Simulation summary

* MoNbTi2N2 in P4mm, #99: WC average DOS within approximately ±0.4 eV of the Fermi level 0.535 states/eV per atom
* L10 MnPd in P4/mmm: GGA-PBEsol average DOS within approximately ±0.4 eV of the Fermi level 0.546 states/eV per atom, maximum spin magnetic moment on a single atom 3.706 μ_B [expt.: MnPd (CuAuI type, P4/mmm): ordered moment 4.4 μB (for Mn, 298 K, neutron diffraction)]
* Rh10ScZr in C2/m, #12, -2.25% [100] uniaxial strain: HSE average DOS within approximately ±0.4 eV of the Fermi level 0.749 states/eV per atom, total energy per atom referenced to zero strain 5.145 meV atom⁻¹, uniaxial stress (tension positive) -4.915 GPa
* L12 CuPd3: rev-vdW-DF2 average DOS within approximately ±0.4 eV of the Fermi level 1.001 states/eV per atom
* Ga5AlPSb5 in P3m1, on the lattice of Ga5AlPAs5: r²SCAN average DOS within approximately ±0.4 eV of the Fermi level 0.045 states/eV per atom
* SrCaPt3Zn in R3m: GGA-PBEsol average DOS within approximately ±0.4 eV of the Fermi level 0.352 states/eV per atom, max. Γ phonon freq. (computed cell) 228.4 cm⁻¹, mixing energy relative to Ca2Pt3Zn and Sr2Pt3Zn in the R-3m structure 7.106 meV atom⁻¹
* V3Ti3C4Si2 in P3m1, #156: vdW-DF-cx average DOS within approximately ±0.4 eV of the Fermi level 0.413 states/eV per atom
* GaIn3Sc4Sr4 in I4mm, #107, -1% [110] uniaxial strain: LDA average DOS within approximately ±0.4 eV of the Fermi level 0.815 states/eV per atom
* Mo2TiSiC2 in P63/mmc, #194: GGA-PBEsol average DOS within approximately ±0.4 eV of the Fermi level 0.549 states/eV per atom, G_H 137.4 GPa, polycrystalline Young's modulus (Hill) 350.6 GPa, single-crystal elastic constant C11 411.2 GPa, single-crystal elastic constant C12 174.7 GPa, single-crystal elastic constant C13 195.5 GPa
* V3WS6Te2 in P3m1, #156: rVV10 average DOS within approximately ±0.4 eV of the Fermi level 0.408 states/eV per atom, spin polarisation of the electronic states near the Fermi level -36.10 %, G_H 24.89 GPa, polycrystalline Young's modulus (Hill) 63.79 GPa, single-crystal elastic constant C11 157.3 GPa, single-crystal elastic constant C12 42.43 GPa
* W2Cr3V in Amm2, #38: LAK average DOS within approximately ±0.4 eV of the Fermi level 0.470 states/eV per atom
* Ga2Se3 in Pbcn, #60: r²SCAN average DOS within approximately ±0.4 eV of the Fermi level 0.287 states/eV per atom